[ωB97X-D3(BJ)] intermediate in the gas-phase exchange of ligands between RhCl3 and GeH4 to give RhHCl2 and GeH3Cl, S = 0, its only reacting bonds being the original Rh–Cl and the newly formed Rh–H: Ge-Cl bond distance (bond that forms during the reaction) = 2.77 Å, MBO(Ge–Cl) for the bond formed during the reaction = 0.19
[ωB97X-D3(BJ)] gas-phase TS for protolytic formation of Ge(OH)4 from GeCl(OH)3 and H2O with release of HCl, on the singlet potential energy surface: r(Ge–Cl) for the bond being broken = 2.75 Å, order of the breaking germanium-chlorine bond from Mayer analysis = 0.43, r(H–O) for the bond being broken = 1.03 Å, order of the breaking hydrogen-oxygen bond from Mayer analysis = 0.77, incipient Ge–O bond distance = 1.95 Å, Mayer bond order of the forming Ge-O bond = 0.62
[ωB97X-D3(BJ)] pre-reactive complex for gas-phase ligand exchange between ScCl3 and GeH4 to form ScHCl2 and GeH3Cl, 2S+1 = 1: Ge-Cl bond distance (bond that forms during the reaction) = 3.64 Å, MBO(Ge–Cl) for the bond formed during the reaction = 0.00